[HSE06@PBE] In8Te2Se5S, 2D sheet, -1.5% in-plane uniaxial strain perpendicular to the shortest lattice vector: calculated band gap Eg = 2.34 eV
[AM05] HfTiO4 [Pmc2_1], under biaxial strain of +1.5% in the (100) plane: mh* (harmonic average over directions) = 2.836 m₀, energy difference ΔE with respect to the unstrained lattice = 4.246 meV atom⁻¹, mean in-plane stress σ∥ (positive = tensile) = 2.827 GPa
[HSE06@PBE] AlB2N3 [Cm], +2.4% biaxial (001) strain at constant perpendicular cell length: calculated band gap Eg = 4.22 eV
[GFN1-xTB (tight binding)] γ-CuI: mh* (harmonic average over directions) = 0.831 m₀ [experimental value: hole mass 1.4 m_e (γ)]